According to ωB97M-V/SMD//B3LYP-D4 with no outer waters, the aqueous conversion of [Cd(NO3)(OH)(H2O)4] (distorted octahedral, singlet, ligand bound by 1 O) to [Cd(NO3)(OH)(H2O)3] (octahedral, singlet, ligand bound by 2 O) (balanced by liquid water; ligand, in any protonation state: nitrate) (remark: not checked against measurements) has a Gibbs energy change under standard-state conditions at 25 °C of -16.7 kJ/mol.
At the r²SCAN-D4/SMD//B3LYP-D4 with no outer waters level, the aqueous conversion of [Co(C2H4O7P2)(H2O)3]⁻ (octahedral, quintet, ligand bound by 1 alcohol O and 2 phosphoryl O, protonated at phosphoryl O) to [Co(C2H4O7P2)(H2O)4]⁻ (octahedral, singlet, ligand bound by 2 phosphoryl O, protonated at alcohol O) (balanced by liquid water; ligand, in any protonation state: 1-hydroxyethane-1,1-diphosphonate) (remark: not checked against measurements; a ligand is largely a radical, so the oxidation state is only formal) shows a Gibbs energy change under standard-state conditions at 25 °C of -3.0 kJ/mol.
At the r²SCAN-D4/SMD//B3LYP-D4 with no outer waters level, the aqueous conversion of [Fe(C6H4N3)(H2O)5]⁺ (octahedral, quintet, ligand bound by 1 ring N) to [Fe(C6H5N3)(OH)(H2O)4]⁺ (octahedral, quintet, ligand bound by 1 ring N, protonated at ring N) (balanced by liquid water; ligand, in any protonation state: benzotriazole) (remark: not checked against measurements) shows a Gibbs energy change under standard-state conditions at 25 °C of 14.4 kJ/mol.
At the LC-ωPBE-D3(BJ)/SMD//B3LYP-D4 with no outer waters level, the aqueous conversion of [WO3F(OH)]²⁻ (distorted trigonal bipyramidal, singlet) to [WO3F(OH)(H2O)]²⁻ (octahedral, singlet) (equation balanced using liquid H2O) (remark: not checked against measurements) shows a Gibbs energy change under standard-state conditions at 25 °C of 23.6 kJ/mol.
According to LC-ωPBE-D3(BJ)/SMD//B3LYP-D4 with no outer waters, the aqueous conversion of [Co(C3H6NO2)(H2O)4]⁺ (octahedral, quartet, ligand bound by 1 amine N and 1 carboxyl O) to [Co(C3H6NO2)(H2O)5]⁺ (octahedral, quartet, ligand bound by 1 amine N) (balanced by liquid water; ligand, in any protonation state: L-alaninate) (remark: not checked against measurements) has a Gibbs energy change under standard-state conditions at 25 °C of 42.7 kJ/mol.
At the ωB97M-V/SMD//B3LYP-D4 with no outer waters level, the aqueous conversion of [Cd(H2O2)(OH)2(H2O)2] (distorted square pyramidal, singlet, ligand bound by 1 OH, protonated at O and coordinated O) to [Cd(HO2)(OH)(H2O)2] (tetrahedral, singlet, ligand bound by 1 O, protonated at O) (balanced by liquid water; ligand, in any protonation state: peroxide) (remark: not checked against measurements) shows a Gibbs energy change under standard-state conditions at 25 °C of 1.3 kJ/mol.
According to PBE0-D3(BJ)/SMD//B3LYP-D4 with no outer waters, the aqueous conversion of [Ce(OH)2(H2O)5]⁺ (distorted capped trigonal prismatic, doublet) to [Ce(OH)2(H2O)3]⁺ (square pyramidal, doublet) (balanced by liquid water) (remark: not checked against measurements) has a Gibbs energy change under standard-state conditions at 25 °C of -6.5 kJ/mol.
According to ωB97M-V/SMD//B3LYP-D4 with 12 explicit outer waters and a learned potential's vibrations, the aqueous conversion of [SbCl2(OH)(H2O)] (seesaw, singlet) to [SbCl2(OH)(H2O)2] (square pyramidal, singlet) (balanced by liquid water) (remark: not checked against measurements; unsure by about 10 kJ/mol) has a Gibbs energy change under standard-state conditions at 25 °C of 1.0 kJ/mol.
According to r²SCAN-D4/SMD//B3LYP-D4 with no outer waters, the aqueous conversion of [Ru(C7H4O3)(H2O)4]⁺ (octahedral, doublet, ligand bound by 1 carboxyl O and 1 phenolic O) to [Ru(C7H5O3)(OH)(H2O)4]⁺ (octahedral, doublet, ligand bound by 1 carboxyl O, protonated at phenolic O) (balanced by liquid water; ligand, in any protonation state: salicylate) (remark: not checked against measurements) has a Gibbs energy change under standard-state conditions at 25 °C of 8.4 kJ/mol.
According to ωB97M-V/SMD//B3LYP-D4 with no outer waters, the aqueous conversion of [Cu(C5HF6O2)(H2O)2] (distorted tetrahedral, singlet, ligand bound by 2 carbonyl O) to [Cu(C5HF6O2)(H2O)3] (seesaw, singlet, ligand bound by 1 carbonyl O) (balanced by liquid water; ligand, in any protonation state: hexafluoroacetylacetonate) (remark: not checked against measurements) has a Gibbs energy change under standard-state conditions at 25 °C of 22.6 kJ/mol.
According to ωB97M-V/SMD//B3LYP-D4 with 12 explicit outer waters and a learned potential's vibrations, the aqueous conversion of [Ce(NH3)(OH)(H2O)6]²⁺ (square antiprismatic, doublet) to [Ce(NH3)(OH)(H2O)4]²⁺ (octahedral, doublet) (equation balanced using liquid H2O) (remark: not checked against measurements; unsure by about 10 kJ/mol) has a Gibbs energy change under standard-state conditions at 25 °C of 30.0 kJ/mol.
At the ωB97M-V/SMD//B3LYP-D4 with 12 explicit outer waters and a learned potential's vibrations level, the aqueous conversion of [TeO(C2O4)(OH)3]⁻ (octahedral, singlet, ligand bound by 2 carboxyl O) to [Te(C2O4)(OH)5]⁻ (octahedral, singlet, ligand bound by 1 carboxyl O) (balanced by liquid water; ligand, in any protonation state: oxalate) (remark: not checked against measurements; unsure by about 10 kJ/mol) shows a Gibbs energy change under standard-state conditions at 25 °C of 10.0 kJ/mol.